Simulation summary

With rev-vdW-DF2, we obtain for the reaction cyclo[CCHCH(O)CHCHCH]* + O* → cyclo[CCCH(O)CHCHCH]* + OH* on Mo(110) (remark: this method missed its lab check) an energy barrier measured from the isolated adsorbed reactants of 1.92 eV.
Calculations on monolayer WS2 on a polar monolayer of CuGaP2Se6 (2×2 on 1×1 cells, the polar layer strained to fit, the polar layer's dipole away from WS2, which lies on its side without the Cu) with rev-vdW-DF2 (remark: not checked against measurements) yield an energy of the WS2 valence-band top with respect to the polar layer's valence-band top of -0.052 eV, a vacuum-aligned VBM of WS2 (vacuum taken below the polar layer) of -5.594 eV, a conduction band offset of WS2 relative to the polar layer of 0.959 eV and a WS2 conduction band edge position versus the vacuum level outside the polar layer's bottom surface of -3.705 eV.
With ωB97M-V/SMD//B3LYP-D4, we obtain for the acid hydrolysis of the Si–F bond in SiH2(SiH3)–F (a cluster model of halogen-etched silicon) by H3O⁺ in aqueous solution (associative pathway, 3 additional explicit waters, etchant concentration 1 mol/L) (remark: this method missed its lab check; no saddle was found, so a constrained structure stands in for it; probably too high, as the hydronium must stay beside the bond) an electronic energy of the first transition state (Si-O bond formation) relative to the separated reactants of -3.9 kJ/mol.
Calculations on an intermediate of the gas-phase ligand exchange Al(N(CH3)2)3 + BH3 → AlH(N(CH3)2)2 + BH2N(CH3)2 (S = 0, new bonds formed and old bonds not yet broken) with r2SCAN-D4//ωB97X-D3(BJ) (remark: not checked against measurements) yield a H_rel (298 K, separated reactants as zero) of -187.8 kJ/mol.